Q: What does DFT-PBE give for the (100) face of LaSbTe (No. 129) (10.9 Å film) (remark: doubtful)?
A: The electronic density of states near the Fermi level (within about 0.2 eV) is 0.440 states/eV per atom.

Q: What does optB88-vdW give for NbSnS2Se2 (No. 156)?
A: The electronic density of states near the Fermi level (within about 0.4 eV) is 0.392 states/eV per atom.

Task: estimate the PW91 result for MnCl2 (manganese(II) chloride) (No. 68).
Answer: maximum local spin moment 4.365 μ_B

Q: What does vdW-DF give for the (010) face of platinum palladium silicide PtPdSi2 (No. 26) (18.3 Å film)?
A: The electronic density of states near the Fermi level (within about 0.2 eV) is 0.414 states/eV per atom.